DFT results

| Crystal | Symmetry | Case | Functional | Remark | Result |
|---|---|---|---|---|---|
| a-TiO2 slab with 4.1 surface OH per nm² | - | reaction O-H* + MoO2Cl2 → O-MoO2Cl* + HCl at a full inhibitor layer of acetylacetone (enol) (bound by Hacac + OH* → C5H7O2* + H2O; 2.0 per nm²), less one molecule per cell,, 1.46 nm² cell | optB88-vdW//r²SCAN+rVV10 | not checked against measurements; from a constrained structure, not a true saddle; one patch of a glass that a learned potential made | transition-state energy relative to the separated reactants -0.46 eV; activation energy from the adsorbed state 0.61 eV; ΔE‡ shift of the TS level by the inhibitor (inhibited − uninhibited, best site on each) 0.32 eV |
| Al2O3 on Al0.25Ga0.75N(0001) | - | Al atom (bonded to 3 N at 1.89 to 1.98 Å and 1 Ga at 2.68 Å; 1.8 Å from the defect's centre; 6.2 Å into the Al0.25Ga0.75N from the interface at the Ga face (0001) of Al0.25Ga0.75N) at an N vacancy (charge -1; 6.1 Å into the Al0.25Ga0.75N from the interface at the N face (000-1) of Al0.25Ga0.75N) in a stack | PBEsol ΔSCF on HSE06 geometries | atoms' shifts narrowly missed their lab check; one small model of the interface; the glass has partly ordered; the frozen core made Al's shifts 12% off in test molecules | Al 2p CLS vs. the same atom with the defect absent -0.52 eV; Al 2p initial-state shift referenced to the same atom without the defect 0.02 eV; core-hole screening contribution to the Al 2p shift with respect to the same atom in the absence of the defect -0.54 eV |
| the gas-phase dissociative ionization e⁻ + MoCp(OH)2 → Mo(OH)2⁺ + Cp + 2 e⁻ | - | - | r²SCAN-D4//ωB97X-D3(BJ) | not checked against measurements; a ground state's spin is unsure | Eth (thermochemical, 0 K) 10.33 eV |
| InGaZnO4 (amorphous, low density, 4.75 g/cm³) | - | In atom (bonded to 5 O; 3.50 Å from the defect) at interstitial H (charge -1; as H on metal; nearest metals In at 1.8 Å, Ga at 2.8 Å, In at 3.1 Å, In at 3.1 Å and Zn at 3.2 Å) | HSE06 on r²SCAN geometries | such values missed their lab check, which had only other elements; a learned potential made the glass; usually not the lowest form at this charge | ¹¹⁵In nuclear quadrupole coupling constant (C_Q) 274 MHz |
| zinc blende InP | - | Va_P-mediated N_P diffusion, path: the lowest for long-range travel, charge +1 | r²SCAN | a rival form or path lies close; this method missed its lab check | Em(ΔV/V0 = -1.5%, hydrostatic strain) 2.588 eV; Em(ΔV/V0 = +1.5%, hydrostatic strain) 2.459 eV; Em at -2% biaxial (001) in-plane strain, most favourable orientation 2.591 eV; Em at +2% biaxial (001) in-plane strain, most favourable orientation 2.509 eV; lowest migration barrier over all orientations with uniaxial stress along [110] giving -1% strain 2.542 eV; lowest migration barrier over all orientations with uniaxial stress along [110] giving +1% strain 2.473 eV |
| amorphous In-Ga-Zn oxide (In:Ga:Zn = 1:1:4) | - | O atom (bonded to 1 In and 3 Zn; 3.99 Å from the defect) at an O vacancy (charge +2; the missing O was bonded to 1 In, 1 Ga and 1 Zn; nearest metals Ga at 1.9 Å, In at 2.1 Å, Zn at 2.3 Å, Zn at 3.2 Å and Zn at 3.3 Å) | LAK on r²SCAN geometries | such values missed their lab check; a learned potential made the glass; includes a lasting rearrangement of the glass | C_Q(¹⁷O) 2.93 MHz |
| H/Cu(100) with 3.9 H atoms nm⁻² adsorbed on the originally clean surface | - | reaction H(g) → H(surface), 1.01 nm² cell | rev-vdW-DF2//r²SCAN+rVV10 | r2SCAN+rVV10 missed its lab check | mean reaction energy between zero coverage and this coverage -2.53 eV |
| gas-phase reaction MoOCl4 + SiH3OH → MoO(OSiH3)Cl3 + HCl | - | second reactant: a molecular model of a lone silanol, in its smallest model; surface modeled: silica | r²SCAN-D4//ωB97X-D3(BJ) | not checked against measurements | enthalpy change from reactants to products at 298 K -20.1 kJ/mol |
| amorphous phase of In-Ga-Zn-O with 5:1:3 cation stoichiometry | - | O atom (bonded to 2 In and 1 Zn; 3.91 Å from the defect) at interstitial H (charge -1; as H on metal; nearest metals In at 2.0 Å, In at 2.0 Å, Zn at 2.4 Å, Zn at 2.8 Å and In at 3.6 Å) | r²SCAN | such values missed their lab check; a learned potential made the glass; usually not the lowest form at this charge | C_Q(¹⁷O) 3.77 MHz; EFG asymmetry parameter η 0.20 |
| clean 2×1 surface of pseudomorphic Si0.25Ge0.75(001) with the Si in-plane lattice parameter (in-plane strain −3.0%) | - | reaction SiH4(g) → SiH3* + H* (dissociative adsorption) at the two atoms of one dimer (bare Si and bare Si), 2.36 nm² cell | r²SCAN+rVV10 | one random arrangement of the alloy | d_Si-Si (new bond, final state) 2.33 Å; H-Si internuclear distance across the new bond in the optimized product structure 1.49 Å |
| Sn(NEtMe)4 adsorbed on hydroxylated α-Al2O3(0001), with 15.3 bridging OH per nm² | - | coverage 0.73 per nm², intact | r²SCAN+rVV10 | not checked against measurements | adsorption energy (negative if bound) -1.11 eV |
| O-site vacancy in amorphous quaternary In–Ga–Zn–O, In:Ga:Zn = 5:1:6 | - | 162-atom sample no. 7 | r²SCAN | a learned potential made the glass; not checked against measurements | ⟨E⟩ over all locally relaxed O sites minus E of the most stable configuration found, charge state +2 1.37 eV; site-to-site standard deviation of the energy across all O sites, charge state +2, local relaxation only 0.71 eV |
| polar orthorhombic (Pca21) Hf0.5Zr0.5O2 with Gd on 12.5% of the cation sites and compensating vacancies on 3.12% of the O sites | - | (111) film at 0% biaxial strain, one quasi-random Hf14Zr14Gd4O62 cell, single domain, axis 1 the long one and 3 along the polarization as counted from fluorite | r²SCAN+rVV10 | not checked against measurements | piezoelectric stress constant e33 -0.75 C/m²; piezoelectric stress constant e31 -0.16 C/m²; piezoelectric stress constant e32 -1.10 C/m²; piezoelectric stress constant e15 0.22 C/m²; piezoelectric stress constant e24 0.73 C/m² |
| cubic In3AlAs4 | P-43m | Co_Al, an ordered alloy | r²SCAN+rVV10 | this charge state isn't settled | net atomic charge of Co from Bader analysis, defect charge state 0 0.52 e |
| isolated neutral C–Ge atom pair | - | lowest electronic state found, classical scattering by the repulsive part of the potential, by centre-of-mass energy | scalar-relativistic r²SCAN | not checked against measurements | cross section for momentum transfer at an energy of 100 eV 2.14 Å²; cross section for momentum transfer at an energy of 300 eV 1.18 Å²; cross section for momentum transfer at an energy of 1000 eV 0.558 Å²; cross section for momentum transfer at an energy of 3000 eV 0.234 Å² |
| a free-standing (101) film of 8 cation layers cut from polar orthorhombic (Pca21) HfO2 | - | polar axis c, with 1 × (O replaced by N on the positive face and O replaced by F on the negative face) per 36 Å² cell | r²SCAN+rVV10 | not checked against measurements | ECN of cation layer 1 from the P+ surface 4.7; ECN of cation layer 2 from the P+ surface 6.2; ECN of cation layer 3 from the P+ surface 6.8; ECN of cation layer 4 from the P+ surface 6.7; ECN of cation layer 5 from the P+ surface 6.7; ECN of cation layer 6 from the P+ surface 6.8 |